First-principles data

formula  space group  case  functional  remark  formation energy [eV]
PdCs3H5  P4/mbm, no. 127  neutral H vacancy (V_H) (6-fold site), 36-atom cell, from the pure elements  SevenNet-l3i5 (machine-learned potential)  -  0.08
V2Co2Au  P4/mbm  neutral Co-on-Au antisite, 30-atom cell, from the pure elements  BEEF-vdW  doubtful: it includes the strain energy of another functional's geometry  -0.07
Al5Ge  Cmmm, no. 65  neutral Ge vacancy (V_Ge), 36-atom cell, Ge-rich  r²SCAN+SOC  doubtful: it includes the strain energy of another functional's geometry  0.17
Fe3Co4Pt  I4/mmm  neutral Pt-on-Co antisite, 32-atom cell, from the pure elements  PET-OMat-S (machine-learned potential)  -  0.01
CaSrSiO4  P21/m, no. 11  neutral Li interstitial (Li_i), 28-atom cell, from the pure elements  LAK  doubtful: it includes the strain energy of another functional's geometry  1.67
Ga2B4As3Sb3  P3m1, no. 156  neutral As vacancy (V_As) (next to 1 B), 36-atom cell, from the pure elements  PBEsol+D3(BJ)  doubtful: it includes the strain energy of another functional's geometry  2.57
AlGa4BP6  P3m1, no. 156  neutral Ga vacancy (V_Ga) (site 4 of 4), 48-atom cell, from the pure elements  LAK  doubtful: it includes the strain energy of another functional's geometry  4.69
Hf2Zr2SSe7  P3m1  neutral S vacancy, 48-atom cell, from the pure elements  r²SCAN+D3(BJ)  -  4.35
InPd6Cr  P4/mmm, no. 123  neutral antisite In on the Cr sublattice (In_Cr), 32-atom cell, from the pure elements  PET-OMat-S (machine-learned potential)  -  -1.31
Ta2CN  P-6m2, no. 187  neutral B interstitial (B_i), 32-atom cell, from the pure elements  PBEsol  -  -1.83
Pb6SSe2Te3  P1  neutral Pb vacancy (next to 2 Se and 4 Te), 24-atom cell, from the pure elements  LDA  doubtful: it includes the strain energy of another functional's geometry  1.95
MgCr6P4  P-6m2  neutral P vacancy (6-fold site), 33-atom cell, from the pure elements  r2SCAN  doubtful: it relaxed to a cell whose proportions differ from the given one's by over 8%  4.28
Ti4FeZn  P4/mmm  neutral Ti vacancy (13-fold site), 24-atom cell, from the pure elements  MACE-MPA-0 (machine-learned potential)  -  3.11
Sn3Ge7  I-4m2  neutral Sn vacancy (next to 4 Sn), 30-atom cell, Ge-rich  r2SCAN  -  0.53
GaCaBa  P4/nmm, no. 129  neutral antisite Ca on the Ba sublattice (Ca_Ba), 24-atom cell, from the pure elements  PBEsol  -  0.19
Sc6YLa  P-6m2, no. 187  neutral antisite La on the Sc sublattice (La_Sc) (site 2 of 2), 24-atom cell, from the pure elements  MS0  doubtful: it includes the strain energy of another functional's geometry  0.04
Ti2Hf4CN5  P1, no. 1  neutral Hf vacancy (V_Hf) (site 2 of 4), 24-atom cell, from the pure elements  PBEsol  -  3.66
Al3AgTi2  R-3m, no. 166  neutral Ag vacancy (V_Ag), 24-atom cell, from the pure elements  r2SCAN  doubtful  0.87
Cd2HgZnSe4  P-4m2  neutral Cd vacancy, 32-atom cell, from the pure elements  PBEsol  -  2.92
Ba2ZnSi3  Fmmm  neutral Ba vacancy (next to 8 Si and 4 Zn), 24-atom cell, from the pure elements  r2SCAN  -  2.43
CdLiRbS2  C2/m, no. 12  neutral Li vacancy (V_Li), 30-atom cell, from the pure elements  PET-OMAD-S (machine-learned potential)  -  2.75
Zr2S  P63/mmc  neutral Zr vacancy, 24-atom cell, S-rich  r²SCAN+SOC  doubtful: it includes the strain energy of another functional's geometry  1.31
Ti2TaSr3O9  P-3m1, no. 164  neutral antisite Ta on the Ti sublattice (Ta_Ti), 45-atom cell, from the pure elements  N12  doubtful: it includes the strain energy of another functional's geometry  1.16
AuSbTe2  Cmmm  neutral Au interstitial, 32-atom cell, from the pure elements  r2SCAN  -  1.36